Computed values

DFT (PBE) gives tetragonal FeCoIr [I4mm] a largest atomic moment of 2.48 μB, a magnetisation of 0.00 T, a size of the spin polarisation at Fermi level of 0.0 % and a lead of parallel spins over the best other order of -51 meV per magnetic atom.

DFT (r2SCAN) predicts that trigonal KLa2NbO6 [P-31m] has a volume of 21.3 Å³/atom.

DFT (r2SCAN) predicts that tetragonal K4Cu3MnF12 [P4_2/mmc] has a spin polarisation of a current along its best direction of 0.0 %, a largest altermagnetic splitting of 0.00 eV, a mean altermagnetic splitting of 0.000 eV and a lead of the best altermagnetic order over the best other of -6.5 meV per magnetic atom.

a learned potential, which relaxed it where DFT didn't predicts that MgHfO3 [R-3] has a volume, as a learned potential alone relaxes it of 11.40 Å³ per atom, a formation energy, as a learned potential alone relaxes it of -3.522 eV per atom and an energy above rivals, as a learned potential alone relaxes it of 72 meV per atom.

DFT (r2SCAN) gives tetragonal ScCoC2 [P4/nmm] a volume of 10.0 Å³/atom.

r2SCAN+rVV10 predicts that monoclinic K2CuAuCl6 [C2/m] has a formation energy of -1.27 eV/atom.

DFT (r2SCAN) gives orthorhombic NiCrO4 [Cmcm] a shear modulus of 57 GPa and a Young's modulus of 140 GPa.

DFT (r2SCAN) gives AgTiF5 [Imm2] a volume of 15.6 Å³/atom.

DFT (PBEsol) predicts that hexagonal CoIr2Zn [P-6m2] has a largest atomic moment of 1.88 μB, a magnetisation of 0.57 T, a size of the spin polarisation at Fermi level of 2 % and a lead of parallel spins over the best other order of 18 meV per magnetic atom.

r2SCAN+rVV10 predicts that cubic MnSeS [F-43m] has a largest atomic moment of 3.05 μB, a magnetisation of 0.00 T and a lead of parallel spins over the best other order of -19 meV per magnetic atom.

r2SCAN+rVV10 predicts that CsBrF [I4/mmm] has a shear modulus of 9 GPa and a Young's modulus of 23 GPa.

DFT (r2SCAN) predicts that Hf2Nb2N3 [R-3m] has a computed band gap of 0.00 eV.

r2SCANh gives RbLuO2 [R-3m] a computed band gap of 4.73 eV.

DFT (r2SCAN) gives CaLa2MnO [P4/mmm] a computed band gap of 0.00 eV.

DFT (r2SCAN) predicts that hexagonal ThCoAl [P-62m] has a shear modulus of 47 GPa and a Young's modulus of 124 GPa.

r2SCANh predicts that monoclinic CaMgS2 [P2/m] has a formation energy of -1.98 eV/atom.

Experimentally, Li2SO4 (P21/c) has a density of 2.22 g/cm³ (298 K). DFT (r2SCAN) gives Li2SO4 [Cmcm] a density of 2.69 g/cm³, an energy above competing phases of 34 meV/atom and a cohesive energy of 4.50 eV/atom.

DFT (r2SCAN) predicts that tetragonal PbAu2S2 [P4_12_12] has a computed band gap of 1.77 eV.

DFT (r2SCAN) gives tetragonal LiTi4CrBi2 [I4/mcm] a volume of 18.9 Å³/atom.

DFT (PBE) predicts that Zr3NbCo2 [Fmm2] has a computed band gap of 0.00 eV.

Experiment gives BaTiO3 (tetragonal, P4mm) a band gap of 3.2 eV. hybrid DFT (HSE06) gives cubic BaTiO3 [I-43m] a computed band gap of 3.67 eV.

DFT (r2SCAN) gives Ti2MnFeCo4 [R3m] a largest atomic moment of 3.41 μB, a magnetisation of 1.24 T, a size of the spin polarisation at Fermi level of 25 % and a lead of parallel spins over the best other order of 55 meV per magnetic atom.

DFT (PBE) predicts that orthorhombic Mn2MoN3 [Cmcm] has a volume of 9.6 Å³/atom.

r2SCAN+rVV10 gives orthorhombic EuZnSn [Imm2] a formation energy of -0.60 eV/atom.

DFT (r2SCAN) predicts that tetragonal BeCoO2 [I-42d] has a largest atomic moment of 2.31 μB, a magnetisation of 0.00 T and a lead of parallel spins over the best other order of -105 meV per magnetic atom.

Measurements on PtBr4 (Pbca) find a formation enthalpy of -156.5 kJ/mol (298 K). r2SCAN+rVV10 predicts that monoclinic PtBr4 [P2/c] has a formation energy of -0.31 eV/atom.

hybrid DFT (HSE06) predicts that monoclinic BiOsO4 [C2/c] has a largest atomic moment of 1.29 μB and a magnetisation of 0.00 T.

r2SCAN+rVV10 predicts that monoclinic BiMoI4Br2 [C2] has a net magnetic moment of 0.00 μB/atom.

r2SCAN+rVV10 gives trigonal Co4Ta5Te6 [P-3m1] a computed band gap of 0.00 eV.

DFT (r2SCAN) predicts that monoclinic NaLuW2O8 [C2/c] has a net magnetic moment of 0.00 μB/atom.

r2SCAN+U predicts that CsMnO2 [I41/amd] has a volume of 20.0 Å³/atom.

DFT (r2SCAN) gives tetragonal Fe4CoNi2Ir [P4/mmm] a volume of 12.0 Å³/atom.